First-principles data

surface-bound N(CH3)3 on aluminum-terminated Al3Ta(110)
functional: rev-vdW-DF2
change in zero-point energy upon adsorption: 0.07 eV
net atoms-in-molecules (AIM) charge of the adsorbate: -0.11 e
change in work function due to adsorption of one adsorbate per 1.4 nm²: -0.78 eV
highest harmonic wavenumber of the adsorbate: 3022 1/cm

elementary step MoO2Cl2* → MoO2Cl* + Cl* on Si-covered Mo(110) with 10.7 preadsorbed Si atoms per nm², 1.12 nm² cell
functional: harmonic transition-state theory on RPBE//rev-vdW-DF2
remark: an adsorbed state may be short-lived; may be too fast, as any rise to the separated fragments isn't counted
decadic logarithm of the forward rate coefficient in s⁻¹ at 200 °C: 10.5
decadic logarithm of the forward rate coefficient in s⁻¹ at 300 °C: 10.9
decadic logarithm of the forward rate coefficient in s⁻¹ at 400 °C: 11.2

amorphous TiO2 (4.1 OH per nm²) with Ru(tmm)(CO)3 chemisorbed as O-Ru(CO)3(tmm·H)* via H transfer from O-H* to the tmm ligand, reaction Ru(CO)3(tmm·H)* + H2 → RuH(CO)3* + tmm·H2, 1.46 nm² cell
functional: r²SCAN+rVV10
remark: one patch of a glass that a learned potential made
final-state (FS) bond length of the new Ru–H bond: 1.62 angstrom

gas-phase reaction Al(NEtMe)3 → Al(NEtMe)2 + NEtMe
functional: a collision-limit estimate on ωB97M-V//PBE0-D3(BJ)
remark: not checked against measurements
log10(k∞,max/s⁻¹) at 200 °C: -23.1
log10(k∞,max/s⁻¹) at 300 °C: -15.5
log10(k∞,max/s⁻¹) at 400 °C: -10.2